| compound | symmetry | case | theory | remark | result |
|---|---|---|---|---|---|
| SrCaPd₂CuGe₃ | No. 1 | - | DFT-HSE06 | - | DOS near EF (about ±0.4 eV) 0.395 states/eV per atom |
| C₂₄H₂₀Si | No. 114 | (110) in-plane biaxial strain of -1% | HSE06+D3 | doubtful: the cell may not be fully relaxed | theoretical electronic band gap 5.0 eV |
| Cu2ZnGeTe4 | I-4 | +1.5% uniaxial strain along [001] | vdW-DF | - | volume per atom 31 A^3/atom |
| NiCuAl | Imma | - | MACE-MPA-0 (machine-learned potential) | - | GH 62.05 GPa; polycrystalline Young's modulus (Hill) 159.2 GPa; ν_VRH 0.283; aggregate compressional wave velocity VP 5.642 km/s; vt (polycrystal) 3.103 km/s; Debye temperature from elastic constants 440.0 K |
| C₁₁H₂₄Cl₆In₂Te₂ | No. 2 | - | r²SCAN+D3(BJ) | - | E_form -0.4 eV atom⁻¹ |
| HfGaIr₂ | No. 225 | - | DFT-PBEsol | - | DOS near EF (about ±0.2 eV) 1.022 states/eV per atom; mean Fermi velocity ⟨vF⟩ 2.624 10⁵ m/s |
| InGa₃Al₄As₈ | No. 5 | 4.5 GPa | DFT-HSE06 | - | volume per atom 22 A^3/atom |
| Cr₃C₂ | No. 63 | (001) in-plane biaxial strain of +1% | PET-MAD-S 1.6 (machine-learned potential) | - | E(ε) − E(0) 2.708 meV/atom; direction-averaged in-plane stress σip (positive for tension) 4.802 GPa |